Computed values

fluorinated wurtzite ZnO(10-10), with 11.9 F per nm², surface Zn atom (bonded to 2 O and F, and to F of the adsorbate; 2.7 Å below the adsorbate-free surface's top heavy atom) beside reacted F2 (split into 2 × F (on Zn)), coverage 0.75 per nm² by PBEsol ΔSCF on r²SCAN+rVV10 geometries (remark: its lab check passed, but had no case like this; the surface is metastable, as it has a lower form; other products may be lower) → binding energy offset of the zinc 2p3/2 photoemission peak from the substrate's own peak 0.76 eV